{"compound": "Si(111), with one H on each top Si atom", "system": "one impact of a neutral 25 eV Ar atom, incident along the normal, on a line that passes 1.72 Å from H 1.5 Å above the top and 1.72 Å from Si at the top, slab at 0 K", "method": "r2SCAN+rVV10 on r2SCAN geometries", "remark": "not checked against measurements; a longer run might end differently; one trajectory, not a mean", "irreversible energy change: relaxed slab with the Ar and all ejecta at rest, over the untouched slab and the free projectile [eV]": 6.79}
{"compound": "a-SiO2 with 2.1 OSi(CH3)3 and 2.1 OH per nm²", "system": "one impact of a neutral 25 eV Ar atom, incident along the surface normal, on a trajectory passing 1.65 Å from the H atom 1.5 Å above the top and 0.92 Å from the O atom 1.2 Å below the top, substrate at 0 K", "method": "RPBE on r2SCAN geometries", "remark": "not checked against measurements; one trajectory, not a mean; a learned potential made the glass", "irreversible energy change: relaxed slab with the Ar and all ejecta at rest, over the untouched slab and the free projectile [eV]": 2.92}